DFT results

When Ti3Al2O [P4132] is calculated with DFT-r2SCAN, the magnetization M is 0.0 μ_B/atom. We ran r2SCAN+U on Bi4V2O11 [P21/c] and found that its magnetization M is 0.0 μ_B/atom. When BaInPb [P63/mmc] is calculated with DFT-r2SCAN, the magnetization M is 0.0 μ_B/atom. When La4Ge3 [I-43d] is calculated with r2SCAN+rVV10, the magnetization M is 0.0 μ_B/atom. When Ca6HfO8 [Fm-3m] is calculated with r2SCAN+rVV10, the magnetization M is 0.0 μ_B/atom. We ran LAK on chalcopyrite-type zinc silicon phosphide and found that its magnetization M is 0.0 μ_B/atom. When Ti6Ga2C [P4/mmm] is calculated with DFT-r2SCAN, the magnetization M is 0.0 μ_B/atom. We ran DFT-r2SCAN on PdSi2 [Fm-3m] and found that its magnetization M is 0.0 μ_B/atom. We ran DFT-r2SCAN on Cu2HgGeSe2S2 [Fmm2] and found that its magnetization M is 0.0 μ_B/atom. When Zr2NiAs2 [P63/mmc] is calculated with DFT-r2SCAN, the magnetization M is 0.0 μ_B/atom. When MnP-type iron arsenide [Pnma] is calculated with DFT-r2SCAN, the magnetization M is 0.0 μ_B/atom. We ran r2SCAN+rVV10 on TmCoCl [P-3m1] (remark: 4f moments left out; the magnetic order is undecided) and found that its magnetization M is 0.4 μ_B/atom.